Calculated properties

- Ta3Rh5 (space group Cmmm), -0.8% biaxial strain in the (001) plane: r2SCAN N(E) within ~0.2 eV of EF 0.719 states/eV per atom, E_strained − E_unstrained 1.648 meV/atom, direction-averaged in-plane stress σip (positive for tension) -2.230 GPa
- LuCo2B2 (space group Fddd, No. 70): PBEsol N(E) within ~0.2 eV of EF 0.438 states/eV per atom, Hill shear modulus 56.37 GPa, Young's modulus (Voigt–Reuss–Hill average) 154.2 GPa, Poisson's ratio (Voigt–Reuss–Hill average) 0.368, polycrystalline longitudinal sound velocity 5.412 km/s, polycrystalline transverse sound velocity 2.475 km/s
- Y3PdMg2 (space group P4/mmm, No. 123): LDA N(E) within ~0.2 eV of EF 0.892 states/eV per atom
- WRh (space group P4/mmm): r²SCAN+rVV10 N(E) within ~0.2 eV of EF 0.437 states/eV per atom, mean carrier speed at the Fermi energy 8.002 10⁵ m/s, Drude ħω_p (rms average over x, y and z) 7.290 eV, Drude ħω_p (ab-plane component) 7.500 eV, Drude plasma frequency for light polarized along c 6.851 eV, mean ρ0 × λ over crystal directions 7.788 10⁻¹⁶ Ω m²
- Nb2C (space group P-3m1): optB88-vdW N(E) within ~0.2 eV of EF 0.463 states/eV per atom, mean carrier speed at the Fermi energy 2.915 10⁵ m/s
- MgRhCuGa (space group F-43m, No. 216), on the lattice of MgRhPdGa: r²SCAN+SOC N(E) within ~0.2 eV of EF 0.433 states/eV per atom, mean carrier speed at the Fermi energy 7.395 10⁵ m/s
- BaAl2H2 (space group P-3m1, No. 164): PBEsol N(E) within ~0.2 eV of EF 0.064 states/eV per atom, Hill shear modulus 38.54 GPa, Young's modulus (Voigt–Reuss–Hill average) 89.01 GPa, single-crystal elastic constant C11 120.3 GPa, single-crystal elastic constant C12 24.40 GPa, single-crystal elastic constant C13 22.25 GPa
- YNi4Ga (space group Cmmm, No. 65): PBEsol N(E) within ~0.2 eV of EF 0.554 states/eV per atom, Hill shear modulus 73.11 GPa, Young's modulus (Voigt–Reuss–Hill average) 190.1 GPa, Drude ħω_p (rms average over x, y and z) 3.785 eV, mean ρ0 × λ over crystal directions 15.18 10⁻¹⁶ Ω m², Poisson's ratio (Voigt–Reuss–Hill average) 0.300
- Zr2Cu2GaAl (space group P-6m2, No. 187), on the lattice of Zr2Pt2GaAl: PBEsol+SOC N(E) within ~0.2 eV of EF 0.744 states/eV per atom
- NiPSe (space group Pmn2_1, No. 31): r2SCAN N(E) within ~0.2 eV of EF 0.553 states/eV per atom
- SrMgAgSi2 (space group I-4m2, No. 119): SG4 N(E) within ~0.2 eV of EF 0.218 states/eV per atom
- ScSi2 (space group Cmcm, No. 63): r2SCAN N(E) within ~0.2 eV of EF 0.361 states/eV per atom
- H2Hg2O3 (space group P-3m1, No. 164): vdW-DF-cx N(E) within ~0.2 eV of EF 0.254 states/eV per atom, Hill shear modulus 7.45 GPa, Young's modulus (Voigt–Reuss–Hill average) 21.48 GPa, single-crystal elastic constant C11 97.80 GPa, single-crystal elastic constant C12 63.69 GPa, single-crystal elastic constant C13 41.01 GPa
- MgZr6Al (space group P4/mmm, No. 123): PBEsol N(E) within ~0.2 eV of EF 0.839 states/eV per atom, Hill shear modulus 51.90 GPa, Young's modulus (Voigt–Reuss–Hill average) 131.8 GPa, single-crystal elastic constant C11 142.6 GPa, single-crystal elastic constant C12 71.19 GPa, single-crystal elastic constant C13 72.42 GPa
- LaC (space group I-43m, No. 217): r2SCAN N(E) within ~0.2 eV of EF 1.020 states/eV per atom
- WInO4 (space group Cmmm, No. 65), +1% biaxial strain in the (001) plane: PBEsol N(E) within ~0.2 eV of EF 0.218 states/eV per atom, E_strained − E_unstrained 2.248 meV/atom, direction-averaged in-plane stress σip (positive for tension) 2.966 GPa